Simulation summary

At the HSE12s level, a (001)-oriented NiCuAl surface in No. 63 (film 9.5 angstroms in thickness) shows a work function of 4.7 eV. At the PBEsol level, the (100) surface of BaCuSn in P4/nmm (4.7 Å film) shows a work function of 2.8 eV. At the HSE06 level, a (110) film of Co2PtNi2 (about 7 Å thick (on the ordered crystal's own axes)) (remark: doubtful: the cells may be in different spin or electronic states, so their differences needn't come from the stated change) shows a work function of 4.5 eV. At the PBEsol level, a (101)-oriented Au2SiTe4 surface in No. 121 (film 5.2 angstroms in thickness) shows a work function of 5.1 eV.